Formula	Case	Theory	Result
rubidium–cesium neutral-atom pair in isolation	lowest-energy electronic solution found	scalar-relativistic r²SCAN	energy of the next electron configuration found above the lowest (1.3 Å apart) 0.37 eV; energy of the next electron configuration found above the lowest (1.4 Å apart) 0.29 eV; energy of the next electron configuration found above the lowest (1.5 Å apart) 0.36 eV; energy of the next electron configuration found above the lowest (1.6 Å apart) 0.15 eV; energy of the next electron configuration found above the lowest (1.8 Å apart) 0.68 eV; energy of the next electron configuration found above the lowest (2.4 Å apart) 0.96 eV
scandium–yttrium neutral-atom pair in isolation	lowest-energy electronic solution found	scalar-relativistic r²SCAN	energy of the next electron configuration found above the lowest (1.2 Å apart) 0.87 eV; energy of the next electron configuration found above the lowest (1.3 Å apart) 0.78 eV; energy of the next electron configuration found above the lowest (1.4 Å apart) 0.54 eV; energy of the next electron configuration found above the lowest (1.5 Å apart) 0.36 eV; energy of the next electron configuration found above the lowest (1.6 Å apart) 0.20 eV; energy of the next electron configuration found above the lowest (1.8 Å apart) 0.06 eV
sulfur–titanium neutral-atom pair in isolation	lowest-energy electronic solution found	scalar-relativistic r²SCAN	energy of the next electron configuration found above the lowest (0.5 Å apart) 0.27 eV; energy of the next electron configuration found above the lowest (0.7 Å apart) 0.75 eV; energy of the next electron configuration found above the lowest (0.8 Å apart) 0.22 eV; energy of the next electron configuration found above the lowest (0.9 Å apart) 0.79 eV; energy of the next electron configuration found above the lowest (1 Å apart) 0.30 eV; energy of the next electron configuration found above the lowest (1.1 Å apart) 0.05 eV
titanium–tin neutral-atom pair in isolation	lowest-energy electronic solution found	scalar-relativistic r²SCAN	energy of the next electron configuration found above the lowest (1 Å apart) 0.01 eV; energy of the next electron configuration found above the lowest (1.1 Å apart) 0.31 eV; energy of the next electron configuration found above the lowest (1.2 Å apart) 0.55 eV; energy of the next electron configuration found above the lowest (1.3 Å apart) 0.33 eV; energy of the next electron configuration found above the lowest (1.6 Å apart) 0.37 eV; energy of the next electron configuration found above the lowest (1.8 Å apart) 0.16 eV
lithium–vanadium neutral-atom pair in isolation	lowest-energy electronic solution found	scalar-relativistic r²SCAN	energy of the next electron configuration found above the lowest (0.3 Å apart) 0.08 eV; energy of the next electron configuration found above the lowest (0.35 Å apart) 0.24 eV; energy of the next electron configuration found above the lowest (0.4 Å apart) 0.69 eV; energy of the next electron configuration found above the lowest (0.8 Å apart) 0.96 eV; energy of the next electron configuration found above the lowest (0.9 Å apart) 0.47 eV; energy of the next electron configuration found above the lowest (1 Å apart) 0.08 eV
an isolated pair of neutral Fe and Cs atoms	lowest electronic state found	scalar-relativistic r²SCAN	energy of the next electron configuration found above the lowest (1.3 Å apart) 0.56 eV; energy of the next electron configuration found above the lowest (1.4 Å apart) 0.84 eV; energy of the next electron configuration found above the lowest (1.8 Å apart) 0.31 eV; energy of the next electron configuration found above the lowest (2 Å apart) 0.12 eV; energy of the next electron configuration found above the lowest (2.2 Å apart) 0.22 eV; energy of the next electron configuration found above the lowest (2.4 Å apart) 0.18 eV
magnesium–barium neutral-atom pair in isolation	lowest-energy electronic solution found	scalar-relativistic r²SCAN	energy of the next electron configuration found above the lowest (1.1 Å apart) 0.01 eV; energy of the next electron configuration found above the lowest (1.2 Å apart) 0.08 eV; energy of the next electron configuration found above the lowest (1.3 Å apart) 0.17 eV; energy of the next electron configuration found above the lowest (1.4 Å apart) 0.60 eV; energy of the next electron configuration found above the lowest (2 Å apart) 0.99 eV; energy of the next electron configuration found above the lowest (2.2 Å apart) 0.81 eV
calcium–bismuth neutral-atom pair in isolation	lowest-energy electronic solution found	scalar-relativistic r²SCAN	energy of the next electron configuration found above the lowest (2.6 Å apart) 0.61 eV
an isolated pair of neutral Ca and Ru atoms	lowest electronic state found	scalar-relativistic r²SCAN	energy of the next electron configuration found above the lowest (0.25 Å apart) 0.46 eV; energy of the next electron configuration found above the lowest (0.3 Å apart) 0.11 eV; energy of the next electron configuration found above the lowest (0.35 Å apart) 0.86 eV; energy of the next electron configuration found above the lowest (1.6 Å apart) 0.72 eV; energy of the next electron configuration found above the lowest (1.8 Å apart) 0.30 eV; energy of the next electron configuration found above the lowest (2 Å apart) 0.62 eV
vanadium–cesium neutral-atom pair in isolation	lowest-energy electronic solution found	scalar-relativistic r²SCAN	energy of the next electron configuration found above the lowest (0.45 Å apart) 0.86 eV; energy of the next electron configuration found above the lowest (0.5 Å apart) 0.83 eV; energy of the next electron configuration found above the lowest (1 Å apart) 0.07 eV; energy of the next electron configuration found above the lowest (1.1 Å apart) 0.02 eV; energy of the next electron configuration found above the lowest (1.2 Å apart) 0.30 eV; energy of the next electron configuration found above the lowest (1.3 Å apart) 0.32 eV
lithium–yttrium neutral-atom pair in isolation	lowest-energy electronic solution found	scalar-relativistic r²SCAN	energy of the next electron configuration found above the lowest (0.1 Å apart) 0.85 eV; energy of the next electron configuration found above the lowest (0.125 Å apart) 0.75 eV; energy of the next electron configuration found above the lowest (0.15 Å apart) 0.89 eV; energy of the next electron configuration found above the lowest (0.2 Å apart) 0.72 eV; energy of the next electron configuration found above the lowest (0.25 Å apart) 0.80 eV; energy of the next electron configuration found above the lowest (0.3 Å apart) 0.90 eV
carbon–manganese neutral-atom pair in isolation	lowest-energy electronic solution found	scalar-relativistic r²SCAN	energy of the next electron configuration found above the lowest (1.1 Å apart) 0.90 eV; energy of the next electron configuration found above the lowest (1.3 Å apart) 0.80 eV; energy of the next electron configuration found above the lowest (1.4 Å apart) 0.93 eV
tungsten–platinum neutral-atom pair in isolation	lowest-energy electronic solution found	scalar-relativistic r²SCAN	energy of the next electron configuration found above the lowest (1 Å apart) 0.01 eV; energy of the next electron configuration found above the lowest (1.1 Å apart) 0.06 eV; energy of the next electron configuration found above the lowest (1.2 Å apart) 0.49 eV; energy of the next electron configuration found above the lowest (1.3 Å apart) 0.49 eV; energy of the next electron configuration found above the lowest (1.4 Å apart) 0.08 eV; energy of the next electron configuration found above the lowest (1.5 Å apart) 0.27 eV
an isolated pair of neutral Li and Ru atoms	lowest electronic state found	scalar-relativistic r²SCAN	energy of the next electron configuration found above the lowest (0.35 Å apart) 0.66 eV; energy of the next electron configuration found above the lowest (0.4 Å apart) 0.10 eV; energy of the next electron configuration found above the lowest (0.45 Å apart) 0.36 eV; energy of the next electron configuration found above the lowest (0.5 Å apart) 0.75 eV; energy of the next electron configuration found above the lowest (1.3 Å apart) 0.53 eV; energy of the next electron configuration found above the lowest (1.4 Å apart) 0.11 eV
antimony–mercury neutral-atom pair in isolation	lowest-energy electronic solution found	scalar-relativistic r²SCAN	energy of the next electron configuration found above the lowest (0.4 Å apart) 0.58 eV; energy of the next electron configuration found above the lowest (0.5 Å apart) 0.27 eV; energy of the next electron configuration found above the lowest (0.6 Å apart) 0.44 eV; energy of the next electron configuration found above the lowest (0.8 Å apart) 0.08 eV; energy of the next electron configuration found above the lowest (0.9 Å apart) 0.46 eV; energy of the next electron configuration found above the lowest (1.2 Å apart) 0.44 eV
chlorine–rhenium neutral-atom pair in isolation	lowest-energy electronic solution found	scalar-relativistic r²SCAN	energy of the next electron configuration found above the lowest (0.3 Å apart) 0.86 eV; energy of the next electron configuration found above the lowest (0.35 Å apart) 0.49 eV; energy of the next electron configuration found above the lowest (0.6 Å apart) 0.25 eV; energy of the next electron configuration found above the lowest (0.7 Å apart) 0.09 eV; energy of the next electron configuration found above the lowest (1 Å apart) 0.15 eV; energy of the next electron configuration found above the lowest (1.1 Å apart) 0.56 eV
rubidium–cadmium neutral-atom pair in isolation	lowest-energy electronic solution found	scalar-relativistic r²SCAN	energy of the next electron configuration found above the lowest (0.35 Å apart) 0.22 eV; energy of the next electron configuration found above the lowest (0.4 Å apart) 0.07 eV; energy of the next electron configuration found above the lowest (0.5 Å apart) 0.40 eV; energy of the next electron configuration found above the lowest (0.6 Å apart) 0.12 eV; energy of the next electron configuration found above the lowest (0.7 Å apart) 0.44 eV; energy of the next electron configuration found above the lowest (0.8 Å apart) 0.41 eV
tin–tellurium neutral-atom pair in isolation	lowest-energy electronic solution found	scalar-relativistic r²SCAN	energy of the next electron configuration found above the lowest (0.7 Å apart) 0.61 eV; energy of the next electron configuration found above the lowest (0.8 Å apart) 0.21 eV; energy of the next electron configuration found above the lowest (0.9 Å apart) 0.53 eV
tungsten–lead neutral-atom pair in isolation	lowest-energy electronic solution found	scalar-relativistic r²SCAN	energy of the next electron configuration found above the lowest (1.4 Å apart) 0.21 eV; energy of the next electron configuration found above the lowest (1.5 Å apart) 0.45 eV; energy of the next electron configuration found above the lowest (1.6 Å apart) 0.40 eV; energy of the next electron configuration found above the lowest (1.8 Å apart) 0.96 eV; energy of the next electron configuration found above the lowest (2 Å apart) 0.54 eV; energy of the next electron configuration found above the lowest (2.2 Å apart) 0.08 eV
an isolated pair of neutral Mn and Cu atoms	lowest electronic state found	scalar-relativistic r²SCAN	energy of the next electron configuration found above the lowest (0.25 Å apart) 0.69 eV; energy of the next electron configuration found above the lowest (0.3 Å apart) 0.23 eV; energy of the next electron configuration found above the lowest (0.45 Å apart) 0.51 eV; energy of the next electron configuration found above the lowest (0.5 Å apart) 0.17 eV; energy of the next electron configuration found above the lowest (0.6 Å apart) 0.08 eV; energy of the next electron configuration found above the lowest (0.8 Å apart) 0.83 eV
scandium–thallium neutral-atom pair in isolation	lowest-energy electronic solution found	scalar-relativistic r²SCAN	energy of the next electron configuration found above the lowest (0.45 Å apart) 0.75 eV; energy of the next electron configuration found above the lowest (0.5 Å apart) 0.90 eV; energy of the next electron configuration found above the lowest (0.6 Å apart) 0.04 eV; energy of the next electron configuration found above the lowest (0.9 Å apart) 0.21 eV; energy of the next electron configuration found above the lowest (1 Å apart) 0.09 eV; energy of the next electron configuration found above the lowest (1.1 Å apart) 0.01 eV
nitrogen–rubidium neutral-atom pair in isolation	lowest-energy electronic solution found	scalar-relativistic r²SCAN	energy of the next electron configuration found above the lowest (0.15 Å apart) 0.14 eV; energy of the next electron configuration found above the lowest (0.2 Å apart) 0.65 eV; energy of the next electron configuration found above the lowest (0.3 Å apart) 0.57 eV; energy of the next electron configuration found above the lowest (0.35 Å apart) 0.10 eV; energy of the next electron configuration found above the lowest (0.5 Å apart) 0.67 eV; energy of the next electron configuration found above the lowest (1.8 Å apart) 0.19 eV
an isolated pair of neutral Na and In atoms	lowest electronic state found	scalar-relativistic r²SCAN	energy of the next electron configuration found above the lowest (0.4 Å apart) 0.24 eV; energy of the next electron configuration found above the lowest (0.45 Å apart) 0.22 eV; energy of the next electron configuration found above the lowest (0.8 Å apart) 0.20 eV; energy of the next electron configuration found above the lowest (0.9 Å apart) 0.04 eV; energy of the next electron configuration found above the lowest (1.1 Å apart) 0.93 eV; energy of the next electron configuration found above the lowest (1.2 Å apart) 0.75 eV
an isolated pair of neutral In and W atoms	lowest electronic state found	scalar-relativistic r²SCAN	energy of the next electron configuration found above the lowest (0.4 Å apart) 0.43 eV; energy of the next electron configuration found above the lowest (0.45 Å apart) 0.70 eV; energy of the next electron configuration found above the lowest (0.5 Å apart) 0.76 eV; energy of the next electron configuration found above the lowest (0.6 Å apart) 0.02 eV; energy of the next electron configuration found above the lowest (0.7 Å apart) 0.31 eV; energy of the next electron configuration found above the lowest (0.8 Å apart) 0.28 eV